compound, space group, theory, lowest optical phonon frequency at Γ (imaginary shown as negative) [cm-1]
YSc2N3, P-3m1, revPBE, 140.5